With r²SCAN, we obtain for NiAgCu3Al2 in Cm an energy of formation of -0.19 eV/atom.